Computed values

We ran rev-vdW-DF2//r2SCAN+rVV10 on the reaction O-[C6H11]* + MoO2Cl2 → O-MoOCl2(O[C6H11])* at a full inhibitor layer of 3-hexyne (bound by hexyne + H* → C6H11*; 2.5 per nm²), less one molecule per cell, on amorphous HfO2 surface bearing 6.7 OH groups per nm² (1.19 nm² supercell) (remark: not checked against measurements; from a constrained structure, not a true saddle; one patch of a glass that a learned potential made) and found that its saddle-point energy relative to the isolated reactants is 0.68 eV and its energy barrier with respect to the adsorbed state is 1.44 eV.
We ran r2SCAN+rVV10 on the reaction MeSO3H → CH3O3S* + H* (by C-H scission; MeSO3H = methanesulfonic acid) on bare Ru(0001) (1.01 nm² cell) (remark: this method missed its lab check on barriers) and found that its saddle-point energy relative to the isolated reactants is -0.56 eV.
We ran optB88-vdW//r2SCAN+rVV10 on the reaction [C4H9S]* + HfCl4 → Cl* + [C4H9S]HfCl3 at a full inhibitor layer of butanethiol (bound by BuSH → C4H9S* + ½ H2; 5.3 per nm²) on W(110)-(2×1)-O (0.5 ML, threefold hollow sites) (1.70 nm² supercell) (remark: not checked against measurements; from a constrained structure, not a true saddle) and found that its saddle-point energy relative to the isolated reactants is 3.43 eV and its energy barrier with respect to the adsorbed state is 3.93 eV.